First-principles data

r²SCAN gives Rb2KIrO6 (Fm-3m) a principal EFG component Vzz at the Rb site of 0.00 ×10²¹ V/m², a principal EFG component Vzz at the K site of 0.00 ×10²¹ V/m², a principal EFG component Vzz at the Ir site of 0.00 ×10²¹ V/m², a principal EFG component Vzz at the O site of 3.17 ×10²¹ V/m², a (Vxx − Vyy)/Vzz at the O site of 0.00 and an O NQCC (absolute value) of 1.96 MHz.
r²SCAN gives TiTe (P63/mmc) a lightness (L*) of 64, a colour parameter a* of 0.00, a CIE 1976 b* coordinate of 2 and a colour coordinate C* (CIELAB) of 2.
r²SCAN gives Rb3Sc2F9 (R-3c) an average electron effective mass of 5.30 mₑ.
r²SCAN predicts that VRhSn (F-43m) has a bulk modulus of 162 GPa.
r²SCAN predicts that YNiIr2B (P4/mmm) has a lightness (L*) of 78, a colour parameter a* of -2, a CIE 1976 b* coordinate of 3 and a colour coordinate C* (CIELAB) of 3.
r2SCAN+rVV10 predicts that Ca3Sb2Te2S4 (R-3m) has an energy separation between the two highest valence bands of 0.35 eV.
HSE gives Sr2SnBiN (P4/mmm) a theoretical electronic band gap of 0.0 eV.
r²SCAN gives VMnRh4Ga2 (P4/mmm) a Mn NQCC (absolute value) of 0.900 MHz, a maximum manganese nuclear quadrupole resonance (NQR) frequency of 0.270 MHz, a principal EFG component Vzz at the Rh site of 3.70 ×10²¹ V/m² and a (Vxx − Vyy)/Vzz at the Rh site of 0.11.
r²SCAN predicts that Rh2Ta9S6 (P-62m) has an average net Bader charge per Rh atom of -1.81 e, an average net Bader charge per Ta atom of 1.20 e and an average net Bader charge per S atom of -1.20 e.
r²SCAN gives CaBeOsO5 (C2/c) a partial DOS of Ca 3d states at EF per eV and Ca atom of 0.022, a partial DOS of Os 5d states at EF per eV and Os atom of 0.85 and a partial DOS of O 2p states at EF per eV and O atom of 0.17.
r²SCAN gives Zr4SiC2S (P-6m2) a principal EFG component Vzz at the Si site of -8.64 ×10²¹ V/m², a (Vxx − Vyy)/Vzz at the Si site of 0.00, a principal EFG component Vzz at the C site of 0.29 ×10²¹ V/m², a (Vxx − Vyy)/Vzz at the C site of 0.00, a principal EFG component Vzz at the S site of 2.77 ×10²¹ V/m² and a (Vxx − Vyy)/Vzz at the S site of 0.00.
r²SCAN gives GaCrSe3 (Pnma) an average electron effective mass of 3.20 mₑ.
r²SCAN predicts that Heusler Rh2MnGe (Fm-3m) has a plasma frequency ωp of 4.68 eV, a root-mean-square Fermi velocity of 6.51 ×10⁵ m/s, an interconnect figure of merit ρλ of 15.5 ×10⁻¹⁶ Ω m² and a transport spin polarization of 91 %.
r²SCAN predicts that Mg8Cu (I4/mmm) has a number of electrons in occupied 3d states per Cu atom of 9.9 and a barycentre of the filled part of the Cu 3d band referenced to the Fermi energy of -3.13 eV.
r2SCAN+rVV10 predicts that Rb2NbSe3 (P-1) has an energy separation between the two highest valence bands of 1.14 eV.
r²SCAN predicts that ScNpMoO6 (P42nm) has a me* in the ab plane of 3.6 mₑ and a me* along c of 4.6 mₑ.